r2SCAN run on Ge3Ni2PdPtSi (space group Pm) finished: D_calc = 9.534 g/cc, avg. NN distance rNN = 2.371 angstrom, lattice constant a = 5.513 angstrom, b-axis lattice constant = 3.511 angstrom, c = 5.983 angstrom, ∠(a, c) of the conventional cell = 90.37 °
HSE06 run on AlAs4Ca4Ga3O4 (space group Cm) finished: D_calc = 4.169 g/cc, avg. NN distance rNN = 2.112 angstrom, lattice constant a = 23.96 angstrom, b-axis lattice constant = 3.900 angstrom, c = 6.754 angstrom, ∠(a, c) of the conventional cell = 106.4 °
r2SCAN run on CoMgIn3 (space group Pm-3m) finished: D_calc = 5.992 g/cc, avg. NN distance rNN = 2.660 angstrom, lattice constant a = 4.912 angstrom, average distance from In to its 2 nearest neighbors = 2.456 angstrom, average distance from Mg to its 2 nearest neighbors = 3.473 angstrom
r2SCAN run on CdGa2GeN4 (space group I-42m) finished: D_calc = 6.440 g/cc, avg. NN distance rNN = 1.937 angstrom, lattice constant a = 4.701 angstrom, c = 8.881 angstrom, average distance from Ga to its 4 nearest neighbors = 1.973 angstrom
PBEsol run on ordered PuSe0.25S0.75 (space group Pm-3m) finished: D_calc = 11.01 g/cc, avg. NN distance rNN = 2.789 angstrom, lattice constant a = 5.579 angstrom, average distance from Se to its 6 nearest neighbors = 2.789 angstrom, average distance from S to its 6 nearest neighbors = 2.789 angstrom
r²SCAN+D3(BJ) run on V3SnSe8 (space group P-3m1) finished: D_calc = 5.716 g/cc, avg. NN distance rNN = 2.535 angstrom, lattice constant a = 7.140 angstrom, c = 5.944 angstrom, average distance from Sn to its 6 nearest neighbors = 2.660 angstrom, average distance from V to its 6 nearest neighbors = 2.525 angstrom
PBEsol run on ordered Ni5Si0.5Ge0.5 (space group P-1) finished: D_calc = 9.017 g/cc, avg. NN distance rNN = 2.427 angstrom, lattice constant a = 4.218 angstrom, b-axis lattice constant = 5.543 angstrom, c = 6.041 angstrom, average distance from Si to its 12 nearest neighbors = 2.450 angstrom
r2SCAN run on GeMo2SiZr2 (space group P21/m) finished: D_calc = 7.663 g/cc, avg. NN distance rNN = 2.618 angstrom, lattice constant a = 7.014 angstrom, b-axis lattice constant = 3.544 angstrom, c = 8.284 angstrom, ∠(a, c) of the conventional cell = 90.48 °
r2SCAN run on ordered Mo0.25W0.75Rh2 (space group Cm) finished: D_calc = 14.29 g/cc, avg. NN distance rNN = 2.692 angstrom, lattice constant a = 5.506 angstrom, b-axis lattice constant = 8.746 angstrom, c = 7.229 angstrom, ∠(a, c) of the conventional cell = 101.0 °
HSE06 run on Ba2Sr4N3H3 (space group C2/m) finished: D_calc = 4.477 g/cc, avg. NN distance rNN = 2.625 angstrom, lattice constant a = 6.546 angstrom, b-axis lattice constant = 11.38 angstrom, c = 6.672 angstrom, ∠(a, c) of the conventional cell = 91.08 °
r2SCAN run on GeMg4O8Si (space group Pmc21) finished: D_calc = 3.663 g/cc, avg. NN distance rNN = 1.797 angstrom, lattice constant a = 5.986 angstrom, b-axis lattice constant = 4.829 angstrom, c = 10.22 angstrom, average distance from Si to its 4 nearest neighbors = 1.645 angstrom
r2SCAN run on BaSrCu3O5 (space group Amm2) finished: D_calc = 5.825 g/cc, avg. NN distance rNN = 2.060 angstrom, lattice constant a = 3.664 angstrom, b-axis lattice constant = 3.963 angstrom, c = 19.46 angstrom, average distance from Sr to its 8 nearest neighbors = 2.676 angstrom
r2SCAN run on Zn2Ge2SbP3 (space group C2) finished: D_calc = 4.671 g/cc, avg. NN distance rNN = 2.381 angstrom, lattice constant a = 12.36 angstrom, b-axis lattice constant = 5.598 angstrom, c = 5.634 angstrom, ∠(a, c) of the conventional cell = 116.5 °
r2SCAN run on AgAl4InSe8 (space group P-42m) finished: D_calc = 4.447 g/cc, avg. NN distance rNN = 2.432 angstrom, lattice constant a = 5.490 angstrom, c = 11.93 angstrom, average distance from In to its 4 nearest neighbors = 2.602 angstrom, average distance from Al to its 4 nearest neighbors = 2.416 angstrom
HSE06 run on Ir4Li3NaSn4Ti4 (space group P-43m) finished: D_calc = 9.856 g/cc, avg. NN distance rNN = 2.709 angstrom, lattice constant a = 6.293 angstrom, average distance from Li to its 8 nearest neighbors = 2.716 angstrom, average distance from Na to its 8 nearest neighbors = 2.753 angstrom
r2SCAN run on BeGeMgP4Pb (space group I-4) finished: D_calc = 4.230 g/cc, avg. NN distance rNN = 2.307 angstrom, lattice constant a = 5.605 angstrom, c = 10.92 angstrom, average distance from Pb to its 4 nearest neighbors = 2.624 angstrom, average distance from Ge to its 4 nearest neighbors = 2.334 angstrom
r2SCAN run on Hf6CO2 (space group P-31m) finished: D_calc = 13.22 g/cc, avg. NN distance rNN = 2.250 angstrom, lattice constant a = 5.607 angstrom, c = 5.144 angstrom, average distance from Hf to its 3 nearest neighbors = 2.271 angstrom
r2SCAN run on CGa3N2PSi (space group Pm) finished: D_calc = 4.947 g/cc, avg. NN distance rNN = 1.956 angstrom, lattice constant a = 5.407 angstrom, b-axis lattice constant = 3.314 angstrom, c = 5.774 angstrom, ∠(a, c) of the conventional cell = 90.71 °
HSE06 run on H4SeSr4Te (space group P2/m) finished: D_calc = 4.328 g/cc, avg. NN distance rNN = 2.659 angstrom, average distance from Te to its 20 nearest neighbors = 3.717 angstrom, average distance from Se to its 20 nearest neighbors = 3.716 angstrom
r2SCAN run on Ge2V2Zr (space group P4/mbm) finished: D_calc = 7.140 g/cc, avg. NN distance rNN = 2.590 angstrom, lattice constant a = 6.890 angstrom, c = 3.316 angstrom, average distance from Zr to its 4 nearest neighbors = 2.701 angstrom
r2SCAN run on Ge3Ni2Pd2Ru4Si5 (space group Cm) finished: D_calc = 8.150 g/cc, avg. NN distance rNN = 2.400 angstrom, lattice constant a = 11.19 angstrom, b-axis lattice constant = 6.233 angstrom, c = 8.474 angstrom, ∠(a, c) of the conventional cell = 131.1 °
r2SCAN run on BaCaO6RuSr (space group F-43m) (remark: not the ground state) finished: D_calc = 5.422 g/cc, avg. NN distance rNN = 2.143 angstrom, lattice constant a = 8.272 angstrom, average distance from Ba to its 12 nearest neighbors = 2.929 angstrom, average distance from Sr to its 12 nearest neighbors = 2.929 angstrom
r2SCAN run on AgAl3In2Se8 (space group P-4) finished: D_calc = 4.675 g/cc, avg. NN distance rNN = 2.429 angstrom, lattice constant a = 5.655 angstrom, c = 11.67 angstrom, average distance from In to its 4 nearest neighbors = 2.618 angstrom, average distance from Al to its 4 nearest neighbors = 2.408 angstrom
HSE06 run on Ag2SSiTe2 (space group Cmc21) finished: D_calc = 5.419 g/cc, avg. NN distance rNN = 2.431 angstrom, lattice constant a = 13.25 angstrom, b-axis lattice constant = 7.427 angstrom, c = 6.614 angstrom, average distance from S to its 4 nearest neighbors = 2.439 angstrom
PBEsol run on HfLi2S4Zn (space group P-42m) finished: D_calc = 3.824 g/cc, avg. NN distance rNN = 2.365 angstrom, lattice constant a = 5.426 angstrom, c = 5.693 angstrom, average distance from Li to its 4 nearest neighbors = 2.415 angstrom
r2SCAN run on Li9MgCo2O3 (space group P-3m1) finished: D_calc = 2.274 g/cc, avg. NN distance rNN = 2.107 angstrom, lattice constant a = 5.648 angstrom, c = 6.678 angstrom, average distance from Mg to its 12 nearest neighbors = 2.843 angstrom, average distance from Co to its 12 nearest neighbors = 2.777 angstrom
PBEsol run on Be2Ag4SiGeTe8 (space group Amm2) finished: D_calc = 5.882 g/cc, avg. NN distance rNN = 2.547 angstrom, lattice constant a = 8.320 angstrom, b-axis lattice constant = 8.324 angstrom, c = 12.81 angstrom, average distance from Si to its 4 nearest neighbors = 2.571 angstrom
HSE06 run on Cd4Hg2MgTe8Zn (space group P1) finished: D_calc = 5.938 g/cc, avg. NN distance rNN = 2.777 angstrom, lattice constant a = 7.952 angstrom, b-axis lattice constant = 9.188 angstrom, c = 9.188 angstrom, average distance from Zn to its 4 nearest neighbors = 2.693 angstrom
r2SCAN run on As4GaIn4N (space group I4/m) finished: D_calc = 6.899 g/cc, avg. NN distance rNN = 2.448 angstrom, lattice constant a = 8.551 angstrom, c = 5.548 angstrom, average distance from N to its 6 nearest neighbors = 2.461 angstrom, average distance from As to its 6 nearest neighbors = 2.814 angstrom
r2SCAN run on Hg4SSeTe2 (space group C2) finished: D_calc = 7.693 g/cc, avg. NN distance rNN = 2.667 angstrom, average distance from Se to its 4 nearest neighbors = 2.695 angstrom, average distance from S to its 4 nearest neighbors = 2.595 angstrom
r2SCAN run on Sc3InBi2O4 (space group Amm2) finished: D_calc = 6.818 g/cc, avg. NN distance rNN = 2.319 angstrom, lattice constant a = 5.225 angstrom, b-axis lattice constant = 5.220 angstrom, c = 13.07 angstrom, average distance from Sc to its 4 nearest neighbors = 2.057 angstrom
r2SCAN run on La4Ni3Pt (space group Pmm2) finished: D_calc = 8.210 g/cc, avg. NN distance rNN = 2.873 angstrom, lattice constant a = 3.913 angstrom, b-axis lattice constant = 4.424 angstrom, c = 10.83 angstrom, average distance from Ni to its 9 nearest neighbors = 2.962 angstrom